DFT results

ordered Ge0.125Si0.875 in P-43m, No. 215, uniaxial [111] strain of +2.4%, laterally clamped by HSE → calculated band gap 0.9 eV